RuNi4 [I4/m], (110) surface, 7.9 Å film
functional: LDA
remark: doubtful: it includes the strain energy of another functional's geometry
specific surface energy: 3.23 J/m2